First-principles data

Calculations on a regular Si-Si bond with added H and OH near the interface of SiO2 on Si0.5Ge0.5(001) strained to Si (1.6 Å from interface 1 on the Si0.5Ge0.5 side) with hybrid DFT (HSE06) (remark: one site in one model; a lower structure may be missing; its depth differs with its charge; not checked against measurements) yield a binding energy (positive if bound) relative to a free H atom and a free OH radical (charge 0 before and after) of 5.32 eV, a binding energy (positive if bound) relative to a free H atom and a free OH radical (Fermi level at the VBM of Si0.5Ge0.5) of 5.32 eV, a binding energy (positive if bound) relative to a free H atom and a free OH radical (Fermi level at mid-gap of Si0.5Ge0.5) of 5.32 eV and a binding energy (positive if bound) relative to a free H atom and a free OH radical (Fermi level at the CBM of Si0.5Ge0.5) of 5.32 eV.